{"formula": "L12 TmIn₃", "xc": "LDA+U+SOC", "density of states within about 0.2 eV of the Fermi level [states/eV per atom]": 0.408, "largest spin moment on one atom [μB]": 0.739, "largest orbital moment on one atom, in size [μB]": 1.540}
{"formula": "Mg₅Cu", "case": "film with its surfaces parallel to the (101̄0) planes, thickness ≈ 9 Å, indexed as {11-20} in the underlying hexagonal cell", "xc": "HSE06", "density of states within about 0.2 eV of the Fermi level [states/eV per atom]": 0.365}
{"formula": "CrMnRuAs", "sg": "F4̄3m, no. 216", "xc": "HSE06", "remark": "doubtful", "density of states within about 0.2 eV of the Fermi level [states/eV per atom]": 0.189, "spin polarisation near the Fermi level [%]": -26.32, "largest spin moment on one atom [μB]": 4.131}
{"formula": "NbPd", "case": "(101) film, about 9 Å thick ({111} on the underlying cubic axes)", "xc": "LDA", "density of states within about 0.2 eV of the Fermi level [states/eV per atom]": 0.987}
{"formula": "ScAl₂", "sg": "P6₃/mmc, no. 194", "case": "(101̄0) surface, 9.2 Å slab", "xc": "r2SCAN", "density of states within about 0.2 eV of the Fermi level [states/eV per atom]": 0.716}
{"formula": "La₃GeS₂", "sg": "P3̄m1, no. 164", "xc": "PBEsol", "density of states within about 0.2 eV of the Fermi level [states/eV per atom]": 0.535, "shear modulus (Hill average) [GPa]": 38.78, "Young's modulus (Hill average) [GPa]": 98.90, "elastic constant C11 [GPa]": 124.8, "elastic constant C12 [GPa]": 42.87, "elastic constant C13 [GPa]": 57.32}
{"formula": "Pd₆Ge₂Sb", "sg": "P6̄2m, no. 189", "xc": "MS0", "density of states within about 0.2 eV of the Fermi level [states/eV per atom]": 0.154}
{"formula": "CaYIr₂Ga", "sg": "Imm2, no. 44", "xc": "LDA", "density of states within about 0.2 eV of the Fermi level [states/eV per atom]": 0.540}
{"formula": "HfTa₄Ir₅", "sg": "P4/mmm, no. 123", "case": "(110) surface, 8.1 Å slab", "xc": "r2SCAN", "density of states within about 0.2 eV of the Fermi level [states/eV per atom]": 0.793}
{"formula": "InGe6Te8", "sg": "R-3", "case": "sheet, 2 layers", "xc": "rMS-RPBEl", "density of states within about 0.2 eV of the Fermi level [states/eV per atom]": 0.524}
{"formula": "Cu₃SbTe₄", "sg": "Pmn2₁, no. 31", "case": "(110) surface, 11.1 Å slab", "xc": "BEEF-vdW", "density of states within about 0.2 eV of the Fermi level [states/eV per atom]": 0.583}
{"formula": "Sc₂NO", "sg": "C2/c, no. 15", "case": "(110) surface, 9.5 Å slab", "xc": "BEEF-vdW", "density of states within about 0.2 eV of the Fermi level [states/eV per atom]": 0.368}
{"formula": "HfTiCu", "sg": "P4/nmm, no. 129", "case": "(110) surface, 6.5 Å slab", "xc": "r2SCAN+rVV10", "density of states within about 0.2 eV of the Fermi level [states/eV per atom]": 1.321}
{"formula": "MgNiSi", "sg": "P4/nmm, no. 129", "case": "(100) surface, 7.7 Å slab", "xc": "PBEsol", "density of states within about 0.2 eV of the Fermi level [states/eV per atom]": 0.451}
{"formula": "TaNb₂Mo₃", "sg": "P4/mmm, no. 123", "case": "(110) surface, 9.0 Å slab", "xc": "r2SCAN", "density of states within about 0.2 eV of the Fermi level [states/eV per atom]": 0.851}
{"formula": "YAuAgAl", "sg": "F4̄3m, no. 216", "case": "(110) surface, 4.8 Å slab", "xc": "PBEsol", "remark": "doubtful", "density of states within about 0.2 eV of the Fermi level [states/eV per atom]": 0.419}
{"formula": "NiV₂Se₄", "case": "film with its surfaces parallel to the (010) planes, roughly 8 Å in thickness, outermost Se sites occupied by S", "xc": "PBEsol", "density of states within about 0.2 eV of the Fermi level [states/eV per atom]": 0.647, "spin polarisation near the Fermi level [%]": 10.70, "largest spin moment on one atom [μB]": 1.178}
{"formula": "TiMo2SiC4", "sg": "P3m1", "case": "(11-20) surface, 6.6 Å film", "xc": "PBEsol", "density of states within about 0.2 eV of the Fermi level [states/eV per atom]": 0.366}
{"formula": "CaPdMnGe₂", "sg": "I4̄m2, no. 119", "case": "(100) surface, 4.1 Å slab", "xc": "r2SCAN+rVV10", "density of states within about 0.2 eV of the Fermi level [states/eV per atom]": 0.482, "largest spin moment on one atom [μB]": 4.210}
{"formula": "LaY₅Al₄", "sg": "P4/mmm, no. 123", "case": "(110) surface, 5.0 Å slab", "xc": "HSE06", "remark": "doubtful", "density of states within about 0.2 eV of the Fermi level [states/eV per atom]": 0.644}
{"formula": "ZrCd₃", "sg": "Pm3̄m, no. 221", "case": "(111) surface, 12.5 Å slab", "xc": "TM", "density of states within about 0.2 eV of the Fermi level [states/eV per atom]": 0.909}
{"formula": "BaIr₈P₄", "sg": "I4/m, no. 87", "case": "(110) surface, 22.0 Å slab", "xc": "HSE06", "density of states within about 0.2 eV of the Fermi level [states/eV per atom]": 0.294}
{"formula": "MgPd₅Zn₂", "sg": "I4/mmm, no. 139", "case": "(100) surface, 4.1 Å slab", "xc": "BEEF-vdW", "density of states within about 0.2 eV of the Fermi level [states/eV per atom]": 0.195}
{"formula": "GaGe2Sb", "sg": "I-42d", "xc": "v2-sregTM", "density of states within about 0.2 eV of the Fermi level [states/eV per atom]": 0.015}
{"formula": "Na2Cu2CrTe4", "sg": "C2/m", "case": "(010) surface, 7.9 Å film", "xc": "r2SCAN", "density of states within about 0.2 eV of the Fermi level [states/eV per atom]": 0.204, "spin polarisation near the Fermi level [%]": 92.62, "largest spin moment on one atom [μB]": 3.600}
{"formula": "AuSn₂Sb", "sg": "R3m, no. 160", "xc": "PBEsol+D3(BJ)", "density of states within about 0.2 eV of the Fermi level [states/eV per atom]": 0.507, "mean Fermi velocity [10⁵ m/s]": 8.480}
{"formula": "Pt₂Cu", "case": "film with its surfaces parallel to the (0001) planes, roughly 13 Å in thickness, outermost Pt sites occupied by Pd", "xc": "HSE12s", "density of states within about 0.2 eV of the Fermi level [states/eV per atom]": 0.558}
{"formula": "Ti₄MoBi", "sg": "C2/m, no. 12", "case": "(010) surface, 5.1 Å slab", "xc": "PBEsol", "density of states within about 0.2 eV of the Fermi level [states/eV per atom]": 1.312}
{"formula": "AmCl3", "sg": "P63/m", "case": "(0001) surface, 8.2 Å film", "xc": "GAM", "remark": "doubtful", "density of states within about 0.2 eV of the Fermi level [states/eV per atom]": 1.511, "spin polarisation near the Fermi level [%]": 100}
{"formula": "Sr₂Au₃Ag", "sg": "Cm, no. 8", "case": "(010) surface, 4.7 Å slab", "xc": "r2SCAN+SOC", "density of states within about 0.2 eV of the Fermi level [states/eV per atom]": 0.292}
{"formula": "Ca₃ZnAl₃Ge₂", "sg": "P6̄2m, no. 189", "case": "(101̄0) surface, 12.1 Å slab", "xc": "PBEsol", "density of states within about 0.2 eV of the Fermi level [states/eV per atom]": 0.297}
{"formula": "Mn₃Ni₂", "sg": "P4/mmm, no. 123", "xc": "HSE06", "density of states within about 0.2 eV of the Fermi level [states/eV per atom]": 0.156, "spin polarisation near the Fermi level [%]": 60.52, "largest spin moment on one atom [μB]": 4.097}